DFT results

Ba3 La3 O9 Y1 [R3, no. 146]; r2SCAN; orientationally averaged effective hole mass (harmonic average) 1.563 m₀; maximum zone-centre vibrational frequency of the computational cell 612.0 1/cm; excess enthalpy over a mechanical mixture of R3 Ba3Y4O9 and R3 Ba3La4O9 17.88 meV/atom
As1 Li3 S1 Se3 [Cm, no. 8]; BEEF-vdW; ΔHf -0.79 eV/atom
Ca2 Na1 O1 P1 [P4/mmm, no. 123]; LDA; volume 17.9 A^3/atom
Ag1 Al3 As2 Te2 [P-4m2, no. 115]; PET-MAD-S 1.6 (machine-learned potential) (remark: without LO-TO splitting); top zone-centre optical mode 370 1/cm
rhombohedral perovskite potassium metaniobate, -1% equibiaxial strain in (11-20); r2SCAN+D3(BJ); low-frequency dielectric constant 56.1 [expt.: unstrained KNbO3 (perovskite, Amm2): static permittivity = 700 (298 K)]
ordered GeS1.75Te0.25 [Pm, no. 6]; r2SCAN+D3(BJ); ΔHf -0.28 eV/atom
Bi1 Mg1 O3 [R-3, no. 148], -2% equibiaxial strain in (10-10); HISS (remark: without LO-TO splitting); top zone-centre optical mode 696 1/cm
iron monosulfide (FeS) [P4/nmm, no. 129], +2% strain along [100], no Poisson relaxation; LDA (remark: without LO-TO splitting); top zone-centre optical mode 430 1/cm
Sn3Si5 [I-42m]; r2SCAN+rVV10; theoretical Eg^dir 0.808 eV
Cs2 H2 S1 [I4/mmm, no. 139]; PET-OMAD-S (machine-learned potential) (remark: without LO-TO splitting); top zone-centre optical mode 4087 1/cm
Au4 Ba1 In1 Zn1 [I-4m2, no. 119]; GAM; volume 23.5 A^3/atom
ordered Sr0.5Ca0.5O [P4/mmm, no. 123], at 8 GPa; r2SCAN; unit cell dimension a 3.464 angstrom; cell length c 4.895 angstrom; density ρ 4.515 g/cm^3; mean nearest-neighbour (NN) spacing 2.447 angstrom; shortest O–X distance (X in the first shell) 2.447 angstrom; longest O–X distance (X = first-shell neighbor) 2.449 angstrom
Bi1 Br1 Ca4 Te2 [I4/mmm, no. 139]; MACE-MPA-0 (machine-learned potential); ΔHf -1.51 eV/atom
Ca1 In1 Li1 Sc1 [F-43m, no. 216]; HSE12s+SOC (remark: without LO-TO splitting); top zone-centre optical mode 279 1/cm
CuIn2SnBi [P3m1]; HSE06 (remark: without LO-TO splitting); top zone-centre optical mode 150 1/cm
Ta2Pb [I4/mmm], -2.4% biaxial strain in the (110) plane; PBEsol; frequency of the lowest Γ-point optical mode (negative values denote imaginary frequencies) 117.1 1/cm